Simulation summary

rev-vdW-DF2 predicts that HfTaSe4 [P-3m1, No. 164] has a volume per atom of 23.2 Å³/atom.